crystal	space group	case	functional	lowest optical phonon at the zone centre (negative if imaginary) [cm⁻¹]
CaFe₂Si₂	I4/mmm, tetragonal	-	PBEsol	192.5
YNbSi	P4/nmm, tetragonal	-	r2SCAN	126.2
HfCuAg₃Zn	R3m, rhombohedral	-	PBEsol	-43.13
MgCd₂SeSTe	Cm, monoclinic	(001) biaxial strain, ε∥ = +3%, ε⊥ = 0	PET-OMat-S+D3(BJ) (machine-learned potential)	45.61